La2CoCu [P4/mmm] by r²SCAN => avg. Bader vol. (La) 23.5 Å3, avg. Bader vol. (Co) 23.3 Å3, avg. Bader vol. (Cu) 23.9 Å3
Zr3ZnC [Cmcm] by r²SCAN => avg. Bader vol. (Zr) 16.4 Å3, avg. Bader vol. (Zn) 24.5 Å3, avg. Bader vol. (C) 15.1 Å3
Mo3W3Nb2 [#71] by r²SCAN => avg. Bader vol. (Nb) 14.3 Å3, avg. Bader vol. (W) 17.8 Å3, avg. Bader vol. (Mo) 16.1 Å3
C4H4KN3O5 [#14] by r2SCAN+rVV10 => avg. Bader vol. (K) 19.9 Å3, avg. Bader vol. (C) 6.0 Å3, avg. Bader vol. (O) 17.8 Å3, avg. Bader vol. (N) 12.3 Å3, avg. Bader vol. (H) 1.8 Å3
HgFr2F6 [#225] by r²SCAN => avg. Bader vol. (Fr) 39.7 Å3, avg. Bader vol. (Hg) 13.6 Å3, avg. Bader vol. (F) 17.0 Å3
Al12Ni6Ca [#166] by r²SCAN => avg. Bader vol. (Ca) 15.2 Å3, avg. Bader vol. (Ni) 25.8 Å3, avg. Bader vol. (Al) 9.6 Å3
Ag5F [Cm] by r²SCAN => avg. Bader vol. (Ag) 17.5 Å3, avg. Bader vol. (F) 11.2 Å3
Nb2Rb5S4Cl9 [#71] by r2SCAN+rVV10 => avg. Bader vol. (Rb) 27.4 Å3, avg. Bader vol. (Nb) 11.7 Å3, avg. Bader vol. (S) 23.6 Å3, avg. Bader vol. (Cl) 31.7 Å3
Mg6Sc5Y [#71] by r²SCAN => avg. Bader vol. (Y) 22.6 Å3, avg. Bader vol. (Sc) 18.5 Å3, avg. Bader vol. (Mg) 28.9 Å3
Cs2K2TiO4 [I-42m] by r2SCAN+rVV10 => avg. Bader vol. (Cs) 41.1 Å3, avg. Bader vol. (K) 21.0 Å3, avg. Bader vol. (Ti) 8.7 Å3, avg. Bader vol. (O) 21.5 Å3
AlZnMn2 [#123] by r²SCAN => avg. Bader vol. (Mn) 14.4 Å3, avg. Bader vol. (Zn) 15.4 Å3, avg. Bader vol. (Al) 12.2 Å3
Ag5LaCl8 [#82] by r²SCAN => avg. Bader vol. (Ag) 19.9 Å3, avg. Bader vol. (La) 19.9 Å3, avg. Bader vol. (Cl) 25.0 Å3
Cu2BaTe2Se6 [#2] by r2SCAN+rVV10 => avg. Bader vol. (Ba) 28.1 Å3, avg. Bader vol. (Cu) 13.4 Å3, avg. Bader vol. (Te) 30.0 Å3, avg. Bader vol. (Se) 30.7 Å3
Y4SiBr6 [Pbam] by r2SCAN+rVV10 => avg. Bader vol. (Y) 16.2 Å3, avg. Bader vol. (Si) 33.7 Å3, avg. Bader vol. (Br) 37.9 Å3
Zn4Rh2Ba3 [#12] by r²SCAN => avg. Bader vol. (Ba) 29.0 Å3, avg. Bader vol. (Rh) 28.1 Å3, avg. Bader vol. (Zn) 22.8 Å3
PtSrS3 [#62] by r²SCAN => avg. Bader vol. (Sr) 17.8 Å3, avg. Bader vol. (Pt) 16.2 Å3, avg. Bader vol. (S) 23.2 Å3
VH2P3O10 [#14] by r2SCAN+U => avg. Bader vol. (V) 7.9 Å3, avg. Bader vol. (H) 1.6 Å3, avg. Bader vol. (P) 2.8 Å3, avg. Bader vol. (O) 16.3 Å3
In3Zr5Mg [#193] by r²SCAN => avg. Bader vol. (Mg) 8.5 Å3, avg. Bader vol. (Zr) 19.3 Å3, avg. Bader vol. (In) 31.1 Å3
GaCuRuSc [#216] by r²SCAN => avg. Bader vol. (Sc) 9.8 Å3, avg. Bader vol. (Ru) 20.3 Å3, avg. Bader vol. (Cu) 14.3 Å3, avg. Bader vol. (Ga) 14.3 Å3
inverse spinel TiMg2O4 [#74] by r²SCAN => avg. Bader vol. (Mg) 4.9 Å3, avg. Bader vol. (Ti) 6.8 Å3, avg. Bader vol. (O) 14.6 Å3
Zr2BiTe [P21/c] by r2SCAN+rVV10 => avg. Bader vol. (Zr) 17.4 Å3, avg. Bader vol. (Bi) 34.1 Å3, avg. Bader vol. (Te) 32.4 Å3
InNaCs2Br4 [#10] by r2SCAN+rVV10 => avg. Bader vol. (Cs) 39.8 Å3, avg. Bader vol. (Na) 10.9 Å3, avg. Bader vol. (In) 32.1 Å3, avg. Bader vol. (Br) 44.9 Å3
Rb2PmSmTe4 [P2/m] by r2SCAN+rVV10 => avg. Bader vol. (Rb) 29.7 Å3, avg. Bader vol. (Pm) 20.9 Å3, avg. Bader vol. (Sm) 20.3 Å3, avg. Bader vol. (Te) 51.1 Å3
MnLaBaS4 [#63] by r²SCAN => avg. Bader vol. (Ba) 25.0 Å3, avg. Bader vol. (La) 22.4 Å3, avg. Bader vol. (Mn) 9.5 Å3, avg. Bader vol. (S) 27.3 Å3